Simulation summary

- ZrSnGeSiO8 (Imm2): LDA orientationally averaged effective hole mass (harmonic average) 1.564 m0
- monoclinic InGaAl4N6 (Cm): PBE+D3 enthalpy of formation -1.1 eV/atom
- HfCoNiSi2 (I-4m2), (100) surface, 5.6 Å film: PBE magnetization M 0.0 μB/atom
- hexagonal TaMoC2(11-20) slab (P-6m2), 7.4 Å film: MACE-MPA-0 (machine-learned potential) surface energy per unit area 2.8 J m⁻²
- monoclinic W5Mo2C7 (Cm), neutral missing carbon atom (VC) (site 6 of 7), 42-atom cell: PBE electronic density of states near the Fermi level (within about 0.4 eV) 0.212 states/eV per atom
- Hf2ZrS3Se3, neutral zirconium-on-hafnium antisite (ZrHf) (next to 2 S and 4 Se) in a sheet, 27-atom cell: r2SCAN electron affinity 5.1 eV
- rhombohedral AlBN2(11-20) slab (R3m), 4.3 Å film: PW91 ionization energy 4.8 eV
- tetragonal InGaBi2(001) slab (P-4m2), 4.7 Å film: PET-OMat-S (machine-learned potential) surface energy per unit area 0.2 J m⁻²
- orthorhombic Ca2SnO4(010) slab (Pbam), 9.7 Å film: PBEsol ionization energy 5.2 eV
- orthorhombic WNbO4(010) slab (Cmmm), 7.0 Å film: PBEsol surface energy per unit area 1.1 J m⁻²
- rhombohedral Sr3MgIrO6 (R-3c): MACE-MPA-0 (machine-learned potential) enthalpy of formation -2.4 eV/atom
- orthorhombic KHg2 (Imma), neutral mercury self-interstitial (Hg_{i}), 24-atom cell, K-rich: LDA (remark: doubtful: it includes the strain energy of another functional's geometry) defect formation enthalpy ΔHf 0.5 eV